Computed values

formula, symmetry, theory, density of states within about 0.2 eV of the Fermi energy [states/eV per atom]
tetragonal WTa₅, P4/mmm, HSEsol, 0.904